DFT results

Task: estimate the DD-PBE0 on HSE06 geometries result for Si on Y's site next to a vacancy of O in cubic Y2O3 (Ia-3) (charge +2, spin 1/2, on the Y site with 6 O at a mean 2.28 Å, about C1 symmetry, nucleus: Y with 5 O at 2.19 to 2.46 Å, with the most spin).
Answer: spin-up minus spin-down electron count in the atom's Voronoi cell 0.233 electrons

Task: estimate the PBEsol on HSE06 geometries result for Pt on Ga's site in zinc-blende GaAs (F-43m) (charge 0, spin 3/2, about Td symmetry, nucleus: Ga with 4 As at 2.45 Å, 6.94 Å from the atom with the most spin, mean of 12 alike) (remark: the ground state is unsure).
Answer: spin-up minus spin-down electron count in the atom's Voronoi cell 0.001 electrons